DFT results

Crystal  Space group  Case  Functional  Result
CrB-type NiB(111) surface  -  slab: large  r2SCAN meta-GGA  adsorption energy E_ads of H at the r2SCAN level -0.40 eV; CH3 adsorption energy using the regularized-restored SCAN (r²SCAN) functional 0.06 eV; r²SCAN adsorption energy difference ΔE_H − ΔE_CH3 -0.46 eV
Pd4AgHg3  Cmmm  -  r2SCAN meta-GGA  adsorption energy E_ads of H at the r2SCAN level -0.35 eV
B20 CoGe(110) surface  -  slab: large  r2SCAN meta-GGA  adsorption energy E_ads of H at the r2SCAN level -0.32 eV; adsorption energy E_ads of S at the r2SCAN level -1.31 eV; r2SCAN adsorption energy of H relative to that of S 0.99 eV
Zr9Mo4O3  P63/mmc  (10-10) surface  r2SCAN meta-GGA  adsorption energy E_ads of H at the r2SCAN level -1.30 eV
Hf3Si3As2Te(001) surface  C2/m, monoclinic  slab: large  r2SCAN meta-GGA  adsorption energy E_ads of H at the r2SCAN level -0.32 eV; OH adsorption energy using the regularized-restored SCAN (r²SCAN) functional 0.19 eV; r²SCAN adsorption energy difference ΔE_H − ΔE_OH -0.51 eV
NiPt2Bi3  P63/mmc  (11-20) surface  r2SCAN meta-GGA  adsorption energy E_ads of H at the r2SCAN level -0.37 eV; adsorption energy E_ads of S at the r2SCAN level -0.94 eV; r2SCAN adsorption energy of H relative to that of S 0.57 eV
ScWC2  Fd-3m  (100) surface, slab: large  r2SCAN meta-GGA  adsorption energy E_ads of H at the r2SCAN level -0.50 eV
Fe3Te4  C2/c  (110) surface, slab: large  r2SCAN meta-GGA  adsorption energy E_ads of H at the r2SCAN level 0.57 eV
Hf4SiN2(130) surface  Cmcm, orthorhombic  -  r2SCAN meta-GGA  adsorption energy E_ads of H at the r2SCAN level -1.41 eV
ZrNb7In20(112) surface  Cmcm, orthorhombic  -  r2SCAN meta-GGA  adsorption energy E_ads of H at the r2SCAN level -0.31 eV; adsorption energy E_ads of N at the r2SCAN level -0.57 eV; r2SCAN adsorption energy of H relative to that of N 0.25 eV
LiZrNbN3(010) surface  Cmcm, orthorhombic  slab: large  r2SCAN meta-GGA  adsorption energy E_ads of H at the r2SCAN level 0.20 eV
YNi2Si2(103) surface  I4/mmm, tetragonal  slab: large  r2SCAN meta-GGA  adsorption energy E_ads of H at the r2SCAN level -0.51 eV; adsorption energy E_ads of N at the r2SCAN level -1.23 eV; r2SCAN adsorption energy of H relative to that of N 0.73 eV